DFT results

When Ca₃VPd₁₂ (P4/mmm) is calculated with r2SCAN, the states at the Fermi level per eV per atom of its element (Ca 3d) is 0.13, the states at the Fermi level per eV per atom of its element (V 3d) is 1.35 and the states at the Fermi level per eV per atom of its element (Pd 4d) is 0.59.